DFT results

DFT (LDA) predicts that CuAuSr2 [No. 11] (remark: doubtful: it includes the strain energy of another functional's geometry) has a formation energy of -0.4 eV/atom.
DFT-HSE06 gives a (010)-oriented AlGa3InSb5 surface [No. 8] (8.8 Å thick film) a surface energy of 0.5 J/m2.